{"formula": "CaClO4Re", "sg": "No. 12", "xc": "r2SCAN + SOC", "valence-band spin splitting [meV]": 0.00, "k-linear spin-splitting coefficient of the valence band [eV Å]": 0.00, "magnitude of the conduction-band spin splitting [meV]": 0.00, "conduction-band spin-splitting constant α [eV Å]": 0.00}
{"formula": "Na2Si2O5", "sg": "P21/c", "xc": "r2SCAN + SOC", "valence-band spin splitting [meV]": 0.00, "k-linear spin-splitting coefficient of the valence band [eV Å]": 0.00, "magnitude of the conduction-band spin splitting [meV]": 0.00, "conduction-band spin-splitting constant α [eV Å]": 0.00}